| Compound | Space group | Case | Theory | Remark | Result |
|---|---|---|---|---|---|
| β-Si3N4(0001) functionalized with 6.0 NH2 and 6.0 NH per square nanometer | - | reaction Ga-N-H* + BCl3 → Ga-N-BCl2* + HCl (next cycle's ligand exchange; following N-H* + GaMe3 → N-GaMe2* + CH4 and then N-GaMe2* + NH3 → N-GaMe(NH2)* + CH4 and then N-GaMe(NH2)* + NH3 → N-Ga(NH2)2* + CH4; the grafted Ga is bonded to one N and one NH2 of the surface), slab area 1.50 nm² per cell | transition-state theory on HSE06-D3(BJ)//r2SCAN+rVV10 with a ωB97M-V cluster correction | r2SCAN+rVV10 missed its lab check on barriers; the products lie above the transition state | log10 k for the surface reaction of the adsorbed reactant (k in s⁻¹, 100 °C) 0.9; log10 k for the surface reaction of the adsorbed reactant (k in s⁻¹, 200 °C) 3.5; log10 k for the surface reaction of the adsorbed reactant (k in s⁻¹, 300 °C) 5.2; log10 k for the surface reaction of the adsorbed reactant (k in s⁻¹, 400 °C) 6.4 |
| bare rutile TiO2(110) | - | ordered monolayer of the phosphonic acid C12H11O3P (R-PO(OH)2 → RPO3H* + H*, R = biphenyl-4-yl, H* on a surface anion), packing density 5.23 molecules/nm², 2 per supercell | BEEF-vdW on rev-vdW-DF2 geometries | this kind of calculation missed its lab check; sensitive to the slab's thickness; such changes were mostly too negative; not every molecule is bonded to the surface; protons moved, so the layer isn't quite the equation's product | work function shift ΔΦ on coating (vacuum-level step, excluding band bending) -1.74 eV |
| Ru replacing Ti at the coherent interface between C54-TiSi2(001) and O-terminated α-quartz SiO2(0001) | - | interfacial area of 0.59 nm² per solute, 1:1 surface-cell matching, rotated 0.1°, strains of -2.9% and -3.4% applied to SiO2, a the shortest and c the longest lattice axis | r2SCAN | not checked against measurements; an idealized interface, with no sites tried inside the SiO2; the host has moments that may be an artifact; the conductor would break within itself first; the fracture surfaces are metastable; the bare oxygen-rich face may have a lower form | EFS^seg, bulk TiSi2 substitutional site to TiSi2 fracture surface (negative if bound) -0.77 eV |
| the reaction Si2H6* → 2 SiH3* on Si-terminated NbSi2(10-12) precovered with 5.2 I per nm² | - | 1.53 nm² cell | harmonic transition-state theory on RPBE//rev-vdW-DF2 | the layer rearranges into a higher form than its reference, and a lower one may exist; an adsorbed state may be short-lived; no saddle, and the path may rise further | 300 °C reverse rate constant per site at unit coverages, log10(k/s⁻¹) -10.7 |
| amorphous InGaO_x (In/Ga = 1/2) | - | Ga atom (bonded to 4 O; 3.88 Å from the defect) (the higher in coupling of 2 such) at an O vacancy holding two H (charge +2; as one H on metal and a hydroxyl; the missing O was bonded to 3 Ga; nearest metals Ga at 2.0 Å, Ga at 2.1 Å, Ga at 2.3 Å, Ga at 2.8 Å and Ga at 3.1 Å) | HSE06 on r2SCAN geometries | such values missed their lab check; a learned potential made the glass | gallium-71 quadrupolar coupling C_Q 11.5 MHz |
| gas-phase oxygen transfer Rh(acac)(cod) + N2O → RhO(acac)(cod) + N2 | - | acac: acetylacetonate, cod: 1,5-cyclooctadiene | r2SCAN-D4//ωB97X-D3(BJ) | the same calculation in ωB97M-V missed its lab check on transition metals' reaction enthalpies | ΔHr(T = 298 K) 36.2 kJ mol⁻¹ |
| bare Ir(111) | - | surface Ir atom (bonded to 9 Ir, and to Mo of the adsorbate; 0.2 Å above the adsorbate-free surface's top heavy atom; one of 2 alike) beside the adsorbed product of the step MoCl4* → MoCl3* + Cl* (earlier: MoCl5 dissociates at its bond to Cl), coverage 0.98 per nm² | r2SCAN ΔSCF on r2SCAN+rVV10 geometries | its lab check passed, but had no case like this; the product may have lower forms | Ir 4f7/2 BE (vs. EF, one-point calibration to experiment) 60.67 eV; Ir 4f7/2 binding energy shift relative to the substrate peak -0.14 eV; initial-state term of ΔEB(Ir 4f7/2) relative to the substrate line -0.28 eV; final-state contribution to the Ir 4f7/2 core-level shift relative to the substrate peak 0.14 eV |
| wurtzite BeO | P63mc | B on O's site, charge -3, no free-carrier scattering, averaged over directions | PBEsol (partly with r2SCAN force constants) + T-matrix and Boltzmann transport | the same calculation in r2SCAN missed its lab check on dopants that give free carriers; the defect's scattering is probably a little low | defect density threshold for 10% suppression of κph at T = 300 K 4.6e+18 cm^-3; defect density threshold for 50% suppression of κph at T = 300 K 5.5e+19 cm^-3 |
| the gas-phase protolysis SnCl2 + (CH3)2NNH2 → Sn(CH3N(CH3)NH)Cl + HCl | - | - | PW6B95-D3(BJ)//ωB97X-D3(BJ) | - | ΔHr(T = 298 K) 74.6 kJ mol⁻¹ |
| substitutional chlorine impurity (Cl_O) in amorphous In-Ga-Zn-O of composition In:Ga:Zn = 2:1:2 | - | O site originally coordinated by Ga (1.82 Å) and three In (2.17, 2.27 and 2.31 Å) | DD-PBE0 | a learned potential made the glass; not checked against measurements; one site in one model; one of its charges may have a lower form | Ec − ε(+/−) -0.80 eV |
| amorphous InGaO_x (In/Ga = 1/1) | - | Ga atom (bonded to 5 O at 1.85 to 2.28 Å), melt-quench model no. 6, without defects | HSE06 on r2SCAN geometries | such values missed their lab check; a learned potential made the glass | gallium-71 quadrupolar coupling C_Q 12.6 MHz |
| layered hexagonal (held flat) AlN with Zn on 16.7% of the cation sites and Ti on 16.7% of the cation sites | - | clamped to the wurtzite phase's (0001) plane at 0% biaxial strain, one quasi-random Al32Zn8Ti8N48 cell | HSE06 on r2SCAN+rVV10 geometries | not checked against measurements | highest occupied level with respect to that of the wurtzite film, using the anions for alignment 0.71 eV; bottom of the conduction band relative to that in the wurtzite film after aligning at the anion sites -0.28 eV |
| In dangling bond with two As and two O back-bonds close to the interface between Al2O3 and the In-terminated InAs(001) surface | - | 1.0 Å into the InAs from interface 1, the upper cation-terminated (001) face of InAs against Al2O3, total charge 0, reaction: In• + NH3 → In-NH2 + H | r2SCAN | one path at one site in one model; an end point may not be fully relaxed; may include a change elsewhere in the stack; the released atom ends up bonded, not free; the reactants have a lower arrangement; only H's modes are counted; not checked against measurements | vibrational zero-point term in the forward activation barrier for ¹H -0.223 eV; zero-point correction to the forward migration or reaction barrier for ²H -0.158 eV; zero-point energy correction to the reverse barrier for hydrogen -0.047 eV; zero-point shift of the backward barrier, ²H -0.033 eV; ZPE correction to the reaction energy (H) -0.176 eV; ZPE correction to ΔE_rxn with D in place of H -0.124 eV |
| amorphous In-Ga-Zn-O (In:Ga:Zn = 1:3:6) | - | In atom (neighbours O at 2.11, 2.16, 2.17, 2.17 and 2.30 Å; H at 1.82 Å; nearest metal Zn at 3.16 Å; 1.82 Å from the defect) at interstitial H (charge -1; as H on metal; nearest metals In at 1.8 Å, Zn at 1.9 Å, Zn at 2.5 Å, Zn at 3.0 Å and Zn at 3.0 Å) | r2SCAN | not checked against measurements; a learned potential made the glass; usually not the lowest form at this charge; without the cell's charged background, about 0.2 eV higher per unit of positive charge; with the core hole its sign may differ | ΔEB(In 1s, initial state) with respect to the pristine-film In average -0.59 eV; initial-state ΔBE(In 1s) vs. the same atom without the defect -0.54 eV |
| bilayer of MoSiGeN4 (N-Ge-N-Mo-N-Si-N from the bottom) on MoSiGeN4 (N-Si-N-Mo-N-Ge-N from the bottom) midway between AbBcBbA BcCaCcB and AbBcBbA CaAbAaC stacking | - | sites labeled bottom to top, uppercase for anions and lowercase for cations | LDA | not checked against measurements | relative stacking energy (reference: AbBcBbA BcCaCcB) 11.60 meV per unit cell; vdW gap d_vdW (atomic plane to atomic plane) 2.974 Å |
| 4H-SiC | - | arsenic incorporated on the silicon sublattice neighboring chlorine incorporated on the carbon sublattice, on a hexagonal Si lattice site and a quasi-cubic C lattice site, total spin moment 1 μB in the +3 charge state and 0 μB in the +2 charge state | HISS + one-dimensional multiphonon theory with HSE06 coupling | the pair isn't bound at some charges; the repulsion is overstated; such values missed their lab check badly, and real capture can be far faster | direct non-radiative multiphonon capture cross-section for holes at 300 K, defect initially in charge state +2 6.8e-23 cm² |
| amorphous InZnO_x (In/Zn = 1/5) | - | Zn atom (bonded to 4 O at 1.95 to 2.01 Å), melt-quench model no. 3, without defects | r2SCAN | such values missed their lab check; a learned potential made the glass | ⁶⁷Zn quadrupole coupling constant (C_Q) 19.8 MHz; EFG asymmetry parameter η 0.21 |
| zircon-type HfSiO4 | - | scandium incorporated on the hafnium sublattice, charge +1, spin 1, about C1 symmetry, nucleus: Sc with 8 O at 2.05 to 2.77 Å, part of the defect, 2.29 Å from the atom with the most spin | HSE06 | transition-metal guests' couplings missed their lab check; a lower, rearranged state exists | ⁴⁵Sc isotropic hfc constant -7.81 MHz; ⁴⁵Sc dipolar hyperfine coupling constant T (A∥ = a_iso + 2T) -0.39 MHz |
| reaction Pt(MeCp)(CH3)3(g) + 3/8 CH3OH(g) → Pt(s) + cyclo[C(CH2)CHCHCHCH](g) + 3/2 C2H2(g) + 3/8 CO(g) + 17/4 H2(g) | - | - | CCSD(T) with measured sublimation enthalpies | - | ΔH_298K for the reaction 4.24 eV |
| α-cristobalite SiO2(101) surface with 4.9 single silanol groups per nm² | - | C atom (in a molecule with no bond to the surface; bonded to 3 H and C; one of 3 alike) of intact adsorbed dicobalt hexacarbonyl tert-butylacetylene, at a coverage of 0.61/nm² | HSE06 ΔSCF on r2SCAN+rVV10 geometries | its lab check passed, but had no case like this | C 1s core-level binding energy (CLBE, from the surface's pre-adsorption vacuum level, aligned to one measured peak) 289.81 eV |
| uncovered (100) face of copper | - | C atom (bonded to 3 H and N; one of 2 alike) of intact adsorbed SiMe3(NMe2), at a coverage of 0.99/nm² | RPBE ΔSCF on r2SCAN+rVV10 geometries | not checked against measurements | core-level C 1s binding-energy shift (relative to C bonded to 3 H and N in gaseous SiMe3(NMe2), after adding the adsorbate-free surface's work function) -1.00 eV |
| interfacial Mo in the Cu(111)/bcc-Ta(110) coincidence-lattice supercell | - | minimum-energy site, one solute / 0.78 nm², 14:10 surface supercell match, θ = 10.2°, Ta strains 3.1% and -2.7% | r2SCAN | an idealized interface, with no sites tried inside the Ta | r_min(Mo–Ta) measured from the solute 2.53 Å; r_min(Mo–Cu) measured from the solute 2.56 Å; net Bader charge of the Mo solute 0.12 e; Hirshfeld magnetic moment of the Mo solute 0.00 μ_B; Voronoi volume of the Mo solute 13.8 Å³ |
| atomic H adsorbed on Si-terminated MnP-type RhSi(011) (axes b < a < c) precovered with 10.1 Si per nm² | - | cell cross-section 1.58 nm^2 | optB88-vdW//rev-vdW-DF2 | the same calculation in rev-vdW-DF2 missed its lab check on clean surfaces; the surface itself rearranges; the search may have missed a lower arrangement of the layer | formation energy w.r.t. H2 gas -0.57 eV; coverage-induced change in adsorption energy from the clean surface (positive if weaker) -0.25 eV |
| decomposition of adsorbed CHC to adsorbed CH and adsorbed atomic carbon on Al/Ru-terminated RuAl(110) | - | - | optB88-vdW//rev-vdW-DF2 | not checked against measurements | ΔE of reaction with adsorbates at infinite separation -0.34 eV |
| monoclinic HfO2 | P2_1/c | tantalum incorporated on the hafnium sublattice neighboring an interstitial hydrogen atom, charge -1, spin 1/2, about C1 symmetry, nucleus: Ta with 1 H at 1.79 Å and 7 O at 2.07 to 2.31 Å, part of the defect and with the most spin | r2SCAN on HSE06 geometries | transition-metal guests' couplings missed their lab check; the orbital term is left out, and may be large; the isotropic part lacks core polarization; in a test radical the isotropic part was over 25% off the all-electron value | ¹⁸¹Ta anisotropic hyperfine parameter b (A∥ = a + 2b) -57.7 MHz |
| amorphous In-Ga-Zn-O (In:Ga:Zn = 1:1:4) | - | O atom (bonded to 4 Zn; 2.66 Å from the defect) at an O vacancy holding one H (charge -1; as H on metal; the missing O was bonded to 1 In and 2 Zn; nearest metals Zn at 1.6 Å, Zn at 1.8 Å, In at 1.8 Å, In at 2.8 Å and Zn at 2.8 Å) | HSE06 on r2SCAN geometries | such values missed their lab check; a learned potential made the glass; metals trap two of the electrons, and in HSE06 such forms are almost never as stable as charge +1 | ¹⁷O quadrupolar coupling constant C_Q 1.98 MHz |
| reaction Zr(cyclo[C(CH2)CHCHCHCH])(MeCp)* → Zr(MeCp)* + cyclo[C(CH2)CHCHCHCH]* on Al-terminated D023-ZrAl3(110) | - | - | rev-vdW-DF2 | this method puts whole depositions too far uphill | ΔE of reaction with adsorbates at infinite separation -0.57 eV |
| free-standing α-Al2O3(0001) thin film (corundum, R-3c, 7 cation layers) | - | indexed with a 4.8 × 4.8 × 13.0 Å unit cell, 2×2 lateral cell, unpassivated faces, 1 La at Al sites per 78 Å² cell, dopants in the innermost layers | one-shot HSE06 on r2SCAN+rVV10 orbitals and geometries | not checked against measurements; the k-mesh can miss a band edge | ionisation potential referenced to the higher of the two faces' vacuum levels 7.21 eV; IP (surface with the lower vacuum level) 6.54 eV; depth of the conduction band minimum below the higher of the two surface vacuum levels 1.85 eV; electron affinity of the surface with the lower vacuum level 1.18 eV; calculated Eg (counting any surface states) 5.36 eV |
| the reaction Mo(CH2CHCH2)Cp(CO)2* + O* → MoCp(CO)2* + CH2CH(CH2)O* on Mo(111) | - | - | harmonic transition-state theory on r2SCAN+rVV10//rev-vdW-DF2 | the same calculation in rev-vdW-DF2 missed its lab check on barriers; a lower path, on which other bonds change too, may exist; the barrier may be far too high, as the path may not begin at the reactant's lowest pose; only an estimate, as no saddle converged | 200 °C forward rate constant per site at unit coverages, log10(k/s⁻¹) -2.8; 300 °C forward rate constant per site at unit coverages, log10(k/s⁻¹) 0.1; 400 °C forward rate constant per site at unit coverages, log10(k/s⁻¹) 2.2; 300 °C reverse rate constant per site at unit coverages, log10(k/s⁻¹) 5.1 |
| perovskite CaTiO3 with 2 Ca replaced by Na and 2 Ti by Nb in a supercell of 8 formula units | - | SG P1, 1 SQS cell, unstressed, pc axes a ≤ b ≤ c | PBEsol | not checked against measurements; the perovskite cell's tilts and polarity may come from its cation order; the cell is polar, so this may be a frozen ferroelectric's response; includes local shifts around the defects | point-charge polarization with formal ionic charges 18.5 μC cm⁻² |
| OsAl | Pm-3m | vacancy-mediated beryllium diffusion, substitutional on the Al site, paired with V_Al | RPBE on r2SCAN geometries | the same calculation in r2SCAN missed its lab check; an upper bound | extrinsic diffusion activation energy (fixed vacancy concentration) 3.32 eV |
| a-InGaZnO4 (6.9 OH/nm²) | - | O atom (in C2H7O3Sn; bonded to H and Sn) of the adsorbed product of the step O-Sn(OMe)3* + H2O → O-Sn(OH)(OMe)2* + MeOH (earlier: Sn(OMe)4 monomer binds at O-H and loses OMe as MeOH), at a coverage of 0.86/nm² | r2SCAN on r2SCAN+rVV10 geometries | one small patch, and a learned potential made the glass; the surface is metastable, as it has a lower form; the product may have lower forms | net Bader charge of the oxygen atom in the ground state -1.25 e; Bader charge on core-ionised O, counting the hole's positive charge -0.91 e; number of electrons gained by the adsorbate on core-hole formation from Bader analysis, which overestimates the charge transfer 0.26 |